Task: estimate the r2SCAN+rVV10 result for HfSiO₄(100) [I4₁/amd]/InAs(110) [F4̄3m].
Answer: separation work 0.899 J/m², minimum interfacial distance 2.26 angstrom and interface dipole potential step ΔV 0.0853 eV

Task: estimate the r2SCAN+rVV10 with HSE06 band edges result for KCl(100) [Fm3̄m] deposited on CdSe(110) [F4̄3m], fit 2.
Answer: valence band offset of KCl with respect to CdSe -1.81 eV and conduction band offset of KCl with respect to CdSe 3.39 eV